Cu2AgCo9 in P-1, triclinic; mBEEF; net magnetization 1.37 Bohr magnetons per atom
DyCu2Si2 in I4/mmm, +2% uniaxial strain along [001]; DFT-LDA; net magnetization 0.94 Bohr magnetons per atom